K2S2O5 [P21/m], H substituting for O (site 1 of 3), 1 in 20 | HSE | length of lattice vector a 7.222 Å | unit cell dimension b 6.223 Å | unit-cell edge length c 7.528 Å | ⟨dNN⟩ at the dopant site 1.384 Å | ΔV_atom/V_atom 2.624 %